Simulation summary

Al diffusion along the Σ11 (113)[1-10] symmetric tilt grain boundary in bcc Mo was studied in r2SCAN (remark: this method missed its lab check), where its total activation energy for diffusion along [1-10] equals 1.95 eV, its total activation energy for diffusion along [33-2] equals 3.03 eV, its activation energy in the easiest direction minus the bulk value equals -2.50 eV and its ΔQ + E_seg for the direction of lowest activation energy, with ΔQ = Qgb − Q_bulk equals -2.97 eV.

Mn diffusion along the coincidence interface of Cu(111) with N-terminated WC-type TaN(0001) (matched at 4:3 surface cells, rotated by 30°, TaN strained by -0.6% and -0.6%) was studied in r2SCAN (remark: this method missed its lab check; an idealized interface), where its total activation energy for diffusion along [-101] equals 1.09 eV, its total activation energy for diffusion along [1-21] equals 1.09 eV, its activation energy in the easiest direction minus the bulk value equals -0.79 eV and its ΔQ + E_seg for the direction of lowest activation energy, with ΔQ = Qgb − Q_bulk equals -1.72 eV.

Al diffusion along the Σ5 (310)[001] symmetric tilt grain boundary in fcc Ir was studied in RPBE (remark: the same calculation in r2SCAN missed its lab check), where its total activation energy for diffusion along [001] equals 2.46 eV, its total activation energy for diffusion along [1-30] equals 2.08 eV, its activation energy in the easiest direction minus the bulk value equals -1.78 eV and its ΔQ + E_seg for the direction of lowest activation energy, with ΔQ = Qgb − Q_bulk equals -1.96 eV.

O diffusion along the Σ7 (0001) twist grain boundary in hcp Ru was studied in r2SCAN (remark: this method missed its lab check), where its total activation energy for diffusion along [3-1-20] equals 1.33 eV, its total activation energy for diffusion along [-15-40] equals 1.33 eV, its activation energy in the easiest direction minus the bulk value equals 0.19 eV and its ΔQ + E_seg for the direction of lowest activation energy, with ΔQ = Qgb − Q_bulk equals -1.03 eV.